Calculated properties

Q: What does rVV10 give for GaAgSSe (R3m, rhombohedral)?
A: The volume is 24.8 Å³/atom.

Q: What does HSEsol+SOC give for CaN₆ (P2₁/m, monoclinic)?
A: The computed band gap is 4.69 eV.

Task: estimate the SevenNet-l3i5+D3(BJ) (machine-learned potential) result for Rb2NaTiOF5 (I4mm).
Answer: volume 15.6 Å³/atom

Task: estimate the GGA-PBEsol result for IrAlS (Pmn21) (remark: without LO-TO splitting).
Answer: highest zone-center phonon frequency 448 cm-1

Q: What does WC give for Mo₄ZrSc (F4̄3m, cubic)?
A: The density of states within about 0.2 eV of the Fermi level is 0.756 states/eV per atom.

Q: What does r2SCAN+rVV10 give for ZnCrF6 (R-3)?
A: The largest spin moment on one atom is 1.730 μB.

Task: estimate the GGA-PBEsol result for Rb₂LiTeF (P4/mmm, tetragonal).
Answer: density 3.844 g/cm³, mean distance to the nearest neighbour 2.749 Å, lattice constant a 5.481 Å, lattice constant c 4.666 Å and mean distance from the Li site to its 2 nearest neighbours 2.333 Å

Q: What does r²SCAN give for ordered V₂In₀.₅Ga₀.₅ (C2/m, monoclinic)?
A: The formation energy is -0.10 eV/atom.

Task: estimate the SCAN result for In₂AuPd (Fm3̄m, cubic).
Answer: formation energy -0.33 eV/atom

Q: What does GFN1-xTB (tight binding) give for Si₃C (P3̄m1, trigonal)?
A: The lowest optical phonon at the zone centre (negative if imaginary) is 58.23 cm⁻¹.

Task: estimate the rev-vdW-DF2 result for SrCu2Te2 (I4/mmm).
Answer: lowest optical phonon at the zone centre (negative if imaginary) 25.71 cm⁻¹

Q: What does r²SCAN give for Li3Y6Al2In (Immm) (remark: without LO-TO splitting)?
A: The highest zone-center phonon frequency is 326 cm-1.

Q: What does SevenNet-l3i5 (machine-learned potential) give for Hg₂AuBSe₂S₂ (Pmn2₁, orthorhombic) (remark: doubtful: it relaxed to a cell whose proportions differ from the given one's by over 8%)?
A: The formation energy is -0.11 eV/atom.

Task: estimate the GGA-PBEsol result for AlRbC₂O₆ (R3̄, rhombohedral).
Answer: long-wavelength refractive index (mean over directions) 1.615 and birefringence (extraordinary less ordinary index) -0.173

Q: What does HSE06 give for CdMg2ZnSeTe3 (Amm2)?
A: The formation energy is -0.85 eV/atom.

Task: estimate the TM result for CrB-type NiB.
Answer: computed band gap 0.00 eV
Experimentally, it has a band gap of 0 eV (metallic, no gap).

Task: estimate the LDA result for HfZrN2 (P63/mmc).
Answer: density of states within about 0.2 eV of the Fermi level 0.100 states/eV per atom

Q: What does r²SCAN give for PtGe (P4/nmm, tetragonal)?
A: The resistivity from phonons at 300 K (in the basal plane) is 12.48 μΩ cm, the resistivity from phonons at 300 K (along c) is 10.35 μΩ cm, the electron-phonon coupling constant λ is 0.204 and the electrons' mean free path at 300 K is 20.65 nm.

Task: estimate the PET-OMAD-S (machine-learned potential) result for Al₃Ga₂InAs₄Sb₂ (Cm, monoclinic) (+1.5% uniaxial strain along [100]) (remark: without LO-TO splitting).
Answer: highest zone-center phonon frequency 341 cm-1

Task: estimate the PET-OMat-S (machine-learned potential) result for ScZrRuCo (P4mm).
Answer: volume 16.5 Å³/atom

Task: estimate the PET-OMAD-S (machine-learned potential) result for InAl4P5 (R3m).
Answer: elastic constant C44 33.86 GPa, Poisson's ratio (Hill average) 0.287, Vickers hardness (empirical estimate) 5.892 GPa, longitudinal speed of sound in a polycrystal 6.673 km/s, transverse speed of sound in a polycrystal 3.648 km/s and elastic Debye temperature 436.3 K

Task: estimate the HSE06 result for GeSi3 (P-4m2) (at 1 GPa).
Answer: computed band gap 0.94 eV

Q: What does HSE06 give for SnGa₄Sb₂Se (I4̄2m, tetragonal)?
A: The mean electron effective mass is 0.04 m_e.

Task: estimate the HSE06 result for InCo₅ (P6̄2m, hexagonal).
Answer: density of states within about 0.2 eV of the Fermi level 0.288 states/eV per atom, spin polarisation near the Fermi level -22.57 % and largest spin moment on one atom 2.047 μB

Q: What does MEAM (force field) give for B19 PtV (+1.6% uniaxial strain along [010])?
A: The energy relative to the unstrained cell is 7.714 meV/atom and the uniaxial stress, positive in tension is 11.97 GPa.

Q: What does HISS give for CaSnTe2 (P4/mmm)?
A: The volume is 32.4 Å³/atom.

Q: What does HSE06 give for V₅Ge (Cmmm, orthorhombic) (at 10 GPa)?
A: The computed band gap is 0.00 eV.

Q: What does MACE-MPA-0 (machine-learned potential) give for MgO2 (Pa-3) (-1.5% uniaxial strain along [001])?
A: The lowest optical phonon at the zone centre (negative if imaginary) is 175.8 cm⁻¹.

Q: What does LDA give for HfSrF₆ (Fm3̄m, cubic) (started as R-3) (remark: doubtful: it includes the strain energy of another functional's geometry)?
A: The formation energy is -4.06 eV/atom.

Task: estimate the r²SCAN result for MnHf₃O (Pm3̄m, cubic).
Answer: computed band gap 0.00 eV

Task: estimate the MACE-MPA-0 (machine-learned potential) result for Pt₂Ta (Cmcm, orthorhombic) (-1.5% uniaxial strain along [100]).
Answer: lowest optical phonon at the zone centre (negative if imaginary) 56.43 cm⁻¹

Task: estimate the AM05 result for Bi₄Rh₄TiHf₃ (P4̄3m, cubic).
Answer: volume 20.8 Å³/atom